Calculated properties

[r²SCAN+rVV10] La2CrAlO6 [P4/mmm, #123] (remark: not the ground state): magnetic moment per atom = 0.3 μB per atom